Task: estimate the TASK result for Mg11SbZn6S18 in No. 1.
Answer: largest spin moment on one atom 0.318 μB

Task: estimate the HLE16 result for a neutral Va(O) center (1-fold site) in CdVO3 in No. 62 (periodic cell with 40 atoms).
Answer: net spin moment of the cell 9.998 μB and largest spin moment on one atom 2.122 μB

Task: estimate the DFT (LDA) result for a (10-10)-oriented surface of NiCu in No. 194 (8.6 Å thin film).
Answer: net moment 0.12 μB per atom

Q: What does hybrid DFT (HSE06) give for a (10-10)-oriented surface of Au7Cu2 in No. 189 (6.7 Å thin film) (remark: doubtful: it includes the strain energy of another functional's geometry)?
A: The surface energy is 1.04 J/m².

Q: What does MACE-MPA-0 (machine-learned potential) give for LaBiO3 in No. 14?
A: The bulk modulus is 43 GPa.

Q: What does DFT (PBEsol) give for Ti4In2C in No. 141?
A: The lowest optical phonon at the zone centre (negative if imaginary) is 75.77 cm⁻¹.

Q: What does HSEsol give for a (010)-oriented surface of NiCu2Sn4 in No. 12 (10.3 Å thin film) (remark: doubtful: it includes the strain energy of another functional's geometry)?
A: The surface energy is 0.99 J/m².

Task: estimate the hybrid DFT (HSE06) result for the (010) surface of KCN in Cc (10.9 Å film).
Answer: computed smallest direct gap 6.537 eV

Q: What does DFT (r2SCAN) give for BaMnN3 in No. 63?
A: The volume is 14.6 Å³ per atom.

Task: estimate the DFT (r2SCAN) result for an As(Sb) center (site 2 of 4) in In2Al3PSb4 in No. 44 (1 out of 20).
Answer: lattice constant a 4.349 Å, lattice constant b 4.352 Å, lattice constant c 30.90 Å, mean distance from the doped site to its 4 nearest neighbours 2.573 Å and change in volume per atom -0.924 %

Task: estimate the r2SCAN+rVV10 result for F substituting for O (site 4 of 6) in ZrW2O8 in Pmn21 (1 in 32).
Answer: net spin moment of the cell 1 μB and largest spin moment on one atom 0.374 μB

Task: estimate the r2SCAN+SOC result for Co2PdNi in No. 187.
Answer: net moment 1.21 μB per atom

Q: What does DFT (PBEsol) give for a (10-10)-oriented surface of Ba2Pt2Al in No. 166 (6.3 Å thin film)?
A: The mean distance to the nearest neighbour is 2.695 Å, the distance between the film's outermost nuclei is 7.069 Å and the shortest distance between two atoms is 2.425 Å.

Q: What does hybrid DFT (HSE06) give for Ba2NiSi3 in No. 189?
A: The density of states within about 0.4 eV of the Fermi level is 0.279 states/eV per atom.

Task: estimate the DFT (PBEsol) result for the (001) surface of Mg5TiIr6 in Immm (19.5 Å film).
Answer: density of states within about 0.2 eV of the Fermi level 0.527 states/eV per atom

Q: What does BEEF-vdW give for a Ca(Sr) center in LiSrBi in No. 62 (1 out of 8)?
A: The substitution energy is 0.17 eV.